Sc₂TlP (space group R3̄m); hybrid DFT (HSE06); net moment: 0.0 μB/atom
wurtzite-derived Zn₃MoN₄; r²SCANh; net moment: 0.0 μB/atom
orthorhombic vanadium(III) orthophosphate (space group Cmcm); r²SCAN+U; energy given off in reacting with ice: 0.26 eV per molecule
SrGa₂As₂(210) surface (space group P2/m); DFT (r2SCAN); ionization energy: 3.7 eV
Zr₄Cu₂In₅ (space group I4/mmm); DFT (r2SCAN); theoretical band gap: 0.0 eV
CdBe4Te5 (space group I-4m2); HSE06+D3; volume: 23 Å³/atom
Cd2SnGeAs4 (space group I-4); DFT (r2SCAN); density: 5.54 g/cm³; energy above competing phases: 3 meV/atom; cohesive energy: 2.76 eV/atom; states at Fermi level: 0.00 per eV per atom
HfTaPd₆ (space group P6₃/mmc); DFT (r2SCAN); net moment: 0.0 μB/atom
BaCu2SnSe4 (space group Ama2); r²SCAN, quasi-harmonic to first order; mean linear thermal expansion at 300 K by r2SCAN: 15.4 10⁻⁶/K; mean Grüneisen parameter at 300 K by r2SCAN: 1.22; thermal pressure coefficient at 300 K by r2SCAN: 1.83 MPa/K; thermal expansion along a at 300 K by r2SCAN: 18.0 10⁻⁶/K; thermal expansion along b at 300 K by r2SCAN: 18.0 10⁻⁶/K; thermal expansion along c at 300 K by r2SCAN: 10.1 10⁻⁶/K
CaLaFeMoO₆ (space group Pc); Meep, on r²SCAN+U with the gap of HSE06; wire-grid extinction ratio at 365 nm: 2.7 dB; wire-grid transmittance at 365 nm: 90 %
Sc₂O₃ (scandium sesquioxide) (space group Ia3̄), temperature: 600; Boltzmann equation in PET-MAD, on a structure that the potential relaxed and DFT didn't; share of the lattice thermal conductivity that is tunnelling between modes at 600 K by the Boltzmann equation in a learned potential: 23.00 %; share of the heat-carrying phonons' scattering that is by four-phonon collisions at 600 K by the Boltzmann equation in a learned potential: 5.0 %; free path beyond which half of the heat is carried at 600 K by the Boltzmann equation in a learned potential: 29.7 nm; lattice thermal conductivity along a at 600 K by the Boltzmann equation in a learned potential: 6.41 W/(m K); lattice thermal conductivity along b at 600 K by the Boltzmann equation in a learned potential: 6.41 W/(m K); lattice thermal conductivity along c at 600 K by the Boltzmann equation in a learned potential: 6.41 W/(m K)
FeIr₄Al₅ (space group P4/mmm); DFT (r2SCAN); volume: 13 Å³/atom